First-principles data

crystal, space group, case, theory, remark, result
AuLaSrS3, Cmcm, electron transport, HSE06+SOC, -, thermopower S with 1e+18 carriers/cm³ at 600 K -528 μV/K; thermopower S with 1e+19 carriers/cm³ at 600 K -339 μV/K; thermopower S with 1e+20 carriers/cm³ at 600 K -186 μV/K; thermopower S with 1e+21 carriers/cm³ at 600 K -73 μV/K
Y2TeS2, Immm, holes, r2SCAN+SOC, -, thermopower S with 1e+18 carriers/cm³ at 600 K 676 μV/K; thermopower S with 1e+19 carriers/cm³ at 600 K 479 μV/K; thermopower S with 1e+20 carriers/cm³ at 600 K 294 μV/K; thermopower S with 1e+21 carriers/cm³ at 600 K 139 μV/K
scandium thiophosphate (ScPS4), P-1, hole transport, r2SCAN+SOC, -, thermopower S with 1e+18 carriers/cm³ at 600 K 703 μV/K; thermopower S with 1e+19 carriers/cm³ at 600 K 505 μV/K; thermopower S with 1e+20 carriers/cm³ at 600 K 310 μV/K; thermopower S with 1e+21 carriers/cm³ at 600 K 136 μV/K
DyO2H2Cl, P21/m, hole transport, HSE, -, thermopower S with 1e+18 carriers/cm³ at 600 K 704 μV/K; thermopower S with 1e+19 carriers/cm³ at 600 K 506 μV/K; thermopower S with 1e+20 carriers/cm³ at 600 K 312 μV/K; thermopower S with 1e+21 carriers/cm³ at 600 K 146 μV/K
ordered ZnTe0.5Se0.5, R3m, hole transport, r2SCAN+SOC, "The undoped crystal's own electrons and holes change the coefficient by 10 μV/K or more up to 10¹⁸ per cm³ at 900 K, and the second set's often at heavier doping and lower temperature too. Those values hang on the gap, and on giving electrons and holes the same relaxation time. r2SCAN usually makes a gap too narrow. HSE06 gives these bands a gap of 1.26 eV", thermopower S with 1e+18 carriers/cm³ at 600 K 487 μV/K; thermopower S with 1e+19 carriers/cm³ at 600 K 294 μV/K; thermopower S with 1e+20 carriers/cm³ at 600 K 136 μV/K; thermopower S with 1e+21 carriers/cm³ at 600 K 50 μV/K
Cu2P7, C2/m, hole transport, r2SCAN+SOC, "The undoped crystal's own electrons and holes change the coefficient by 10 μV/K or more up to 10¹⁸ per cm³ at 900 K, and the second set's often at heavier doping and lower temperature too. Those values hang on the gap, and on giving electrons and holes the same relaxation time. r2SCAN usually makes a gap too narrow. HSE06 gives these bands a gap of 1.29 eV", thermopower S with 1e+18 carriers/cm³ at 600 K 527 μV/K; thermopower S with 1e+19 carriers/cm³ at 600 K 332 μV/K; thermopower S with 1e+20 carriers/cm³ at 600 K 162 μV/K; thermopower S with 1e+21 carriers/cm³ at 600 K 70 μV/K
HfS2, Fd-3m, electrons, HSE06+SOC, -, thermopower S with 1e+18 carriers/cm³ at 600 K -515 μV/K; thermopower S with 1e+19 carriers/cm³ at 600 K -319 μV/K; thermopower S with 1e+20 carriers/cm³ at 600 K -144 μV/K; thermopower S with 1e+21 carriers/cm³ at 600 K -48 μV/K
KNa2BN2, I4/mmm, electrons, r2SCAN+SOC, -, thermopower S with 1e+18 carriers/cm³ at 600 K -480 μV/K; thermopower S with 1e+19 carriers/cm³ at 600 K -285 μV/K; thermopower S with 1e+20 carriers/cm³ at 600 K -114 μV/K
CdBaGe, P63/mmc, electron transport, r2SCAN+SOC, "The undoped crystal's own electrons and holes change the coefficient by 10 μV/K or more up to 10²⁰ per cm³ at 300 K, up to 10²¹ at 600 K and up to 10²¹ at 900 K, and the second set's often at heavier doping and lower temperature too. Those values hang on the overlap, and on giving electrons and holes the same relaxation time. r2SCAN can close a real gap. HSE06 gives these bands no gap", thermopower S with 1e+18 carriers/cm³ at 600 K -4 μV/K; thermopower S with 1e+19 carriers/cm³ at 600 K -6 μV/K; thermopower S with 1e+20 carriers/cm³ at 600 K -21 μV/K; thermopower S with 1e+21 carriers/cm³ at 600 K -71 μV/K
Nb3Y11O24, P1, electron transport, r2SCAN+SOC, "The electrons are so heavy that they may hop rather than move in bands, which the calculation assumes", thermopower S with 1e+18 carriers/cm³ at 600 K -735 μV/K; thermopower S with 1e+19 carriers/cm³ at 600 K -537 μV/K; thermopower S with 1e+20 carriers/cm³ at 600 K -338 μV/K; thermopower S with 1e+21 carriers/cm³ at 600 K -134 μV/K
Be3ZnO4, I-42m, hole transport, HSE06+SOC, -, thermopower S with 1e+18 carriers/cm³ at 600 K 772 μV/K; thermopower S with 1e+19 carriers/cm³ at 600 K 573 μV/K; thermopower S with 1e+20 carriers/cm³ at 600 K 377 μV/K; thermopower S with 1e+21 carriers/cm³ at 600 K 200 μV/K
TaY2LaO7, Cmcm, hole transport, r2SCAN+SOC, -, thermopower S with 1e+18 carriers/cm³ at 600 K 683 μV/K; thermopower S with 1e+19 carriers/cm³ at 600 K 485 μV/K; thermopower S with 1e+20 carriers/cm³ at 600 K 290 μV/K; thermopower S with 1e+21 carriers/cm³ at 600 K 125 μV/K
L12 YAl3, Pm-3m, holes, r2SCAN+SOC, "The undoped crystal's own electrons and holes change the coefficient by 10 μV/K or more up to 10²¹ per cm³ at 300 K, up to 10²¹ at 600 K and up to 10²¹ at 900 K, and the second set's often at heavier doping and lower temperature too. Those values, of which some even have their sign reversed, hang on the overlap, and on giving electrons and holes the same relaxation time. r2SCAN can close a real gap. HSE06 gives these bands no gap", thermopower S with 1e+18 carriers/cm³ at 600 K 0 μV/K; thermopower S with 1e+19 carriers/cm³ at 600 K 0 μV/K; thermopower S with 1e+20 carriers/cm³ at 600 K 0 μV/K; thermopower S with 1e+21 carriers/cm³ at 600 K -1 μV/K
CsSnSe3, P-1, holes, HSE06+SOC, -, thermopower S with 1e+18 carriers/cm³ at 600 K 724 μV/K; thermopower S with 1e+19 carriers/cm³ at 600 K 525 μV/K; thermopower S with 1e+20 carriers/cm³ at 600 K 328 μV/K; thermopower S with 1e+21 carriers/cm³ at 600 K 141 μV/K
Bi4BaO6Br2, I4/mmm, hole transport, r2SCAN+SOC, "The undoped crystal's own electrons and holes change the coefficient by 10 μV/K or more up to 10²¹ per cm³ at 300 K, up to 10²¹ at 600 K and up to 10²¹ at 900 K, and the second set's often at heavier doping and lower temperature too. Those values, of which some even have their sign reversed, hang on the overlap, and on giving electrons and holes the same relaxation time. r2SCAN can close a real gap. HSE06 gives these bands a gap of 0.05 eV", thermopower S with 1e+18 carriers/cm³ at 600 K -9 μV/K; thermopower S with 1e+19 carriers/cm³ at 600 K -9 μV/K; thermopower S with 1e+20 carriers/cm³ at 600 K -6 μV/K; thermopower S with 1e+21 carriers/cm³ at 600 K 12 μV/K
CaSr2PN, P4/mmm, electron transport, HSE06+SOC, -, thermopower S with 1e+18 carriers/cm³ at 600 K -411 μV/K; thermopower S with 1e+19 carriers/cm³ at 600 K -222 μV/K; thermopower S with 1e+20 carriers/cm³ at 600 K -88 μV/K